Calculated properties

Q: What does rev-vdW-DF2 give for Cu2CaSb2 [P-3m1, no. 164]?
A: The average DOS within approximately ±0.2 eV of the Fermi level is 0.361 states/eV per atom.

Q: What does DFT (PBEsol) give for B1 TiC (-1.5% uniaxial strain along [111], other dimensions held)?
A: The average DOS within approximately ±0.2 eV of the Fermi level is 0.148 states/eV per atom, the intraband plasma frequency ω_p (isotropic average) is 3.634 eV, the intraband plasma energy for polarisation parallel to the basal plane is 3.558 eV, the c-axis unscreened plasma energy is 3.781 eV, the direction-averaged resistivity scaling figure of merit (ρ_0λ) is 23.34 10⁻¹⁶ Ω m² and the ρλ figure of merit for basal-plane transport is 24.69 10⁻¹⁶ Ω m².

Task: estimate the AM05 result for TiRuNiSi2 [I-4m2].
Answer: average DOS within approximately ±0.2 eV of the Fermi level 0.576 states/eV per atom

Task: estimate the optB88-vdW result for NbRh [P4/mmm].
Answer: average DOS within approximately ±0.2 eV of the Fermi level 0.849 states/eV per atom, mean magnitude of the group velocity on the Fermi surface 5.990 10⁵ m/s, intraband plasma frequency ω_p (isotropic average) 7.498 eV, intraband plasma energy for polarisation parallel to the basal plane 7.457 eV, c-axis unscreened plasma energy 7.580 eV and direction-averaged resistivity scaling figure of merit (ρ_0λ) 5.771 10⁻¹⁶ Ω m²

Q: What does DFT-LDA give for CaCu5-type YCu5 [P6/mmm]?
A: The average DOS within approximately ±0.2 eV of the Fermi level is 0.523 states/eV per atom.

Task: estimate the PBE+SOC result for B2 HfRu [Pm-3m].
Answer: average DOS within approximately ±0.2 eV of the Fermi level 0.217 states/eV per atom

Task: estimate the DFT (PBEsol) result for Pd2CaSi2 [I4/mmm, no. 139] (on the lattice of CaPd2As2).
Answer: average DOS within approximately ±0.2 eV of the Fermi level 0.525 states/eV per atom

Q: What does DFT (PBE) give for TiRuCN [P3m1]?
A: The average DOS within approximately ±0.2 eV of the Fermi level is 0.468 states/eV per atom and the mean magnitude of the group velocity on the Fermi surface is 2.981 10⁵ m/s.